{"compound": "SrCd3O4", "space_group": "Cmmm", "method": "harmonic phonons in HSE06 (as a correction to r2SCAN's)", "average phonon frequency (HSE06) [cm^-1]": 224, "zero-point vibrational energy calculated with HSE06 [meV atom⁻¹]": 41.7, "phonon ω_min over cell-doubling q (HSE06, < 0 if imaginary) [cm^-1]": 67, "maximum phonon frequency (HSE06) [cm^-1]": 494, "one-dimensional root-mean-square displacement of strontium at 0 K (HSE06) [Å]": 0.0372, "Sr mean force constant ⟨F⟩ from HSE06 [N/m]": 161}
{"compound": "pyrochlore gadolinium hafnate", "method": "harmonic phonons in HSE06 (as a correction to r2SCAN's, with PBEsol's Born charges)", "average phonon frequency (HSE06) [cm^-1]": 316, "zero-point vibrational energy calculated with HSE06 [meV atom⁻¹]": 58.7, "phonon ω_min over cell-doubling q (HSE06, < 0 if imaginary) [cm^-1]": 26, "maximum phonon frequency (HSE06) [cm^-1]": 799}
{"compound": "monoclinic Cu2ScO4", "space_group": "C2/c, No. 15", "method": "harmonic phonons in HSE06 (with PBEsol+U's Born charges)", "average phonon frequency (HSE06) [cm^-1]": 379, "zero-point vibrational energy calculated with HSE06 [meV atom⁻¹]": 70.5, "phonon ω_min over cell-doubling q (HSE06, < 0 if imaginary) [cm^-1]": 90, "maximum phonon frequency (HSE06) [cm^-1]": 725, "one-dimensional root-mean-square displacement of copper at 0 K (HSE06) [Å]": 0.0364, "Cu mean force constant ⟨F⟩ from HSE06 [N/m]": 359}
{"compound": "Rb2Cu2TiS4", "space_group": "P42/mcm", "method": "harmonic phonons in HSE06 (as a correction to r2SCAN's)", "average phonon frequency (HSE06) [cm^-1]": 179, "zero-point vibrational energy calculated with HSE06 [meV atom⁻¹]": 33.4, "phonon ω_min over cell-doubling q (HSE06, < 0 if imaginary) [cm^-1]": 21, "maximum phonon frequency (HSE06) [cm^-1]": 464, "one-dimensional root-mean-square displacement of copper at 0 K (HSE06) [Å]": 0.0533, "Cu mean force constant ⟨F⟩ from HSE06 [N/m]": 60}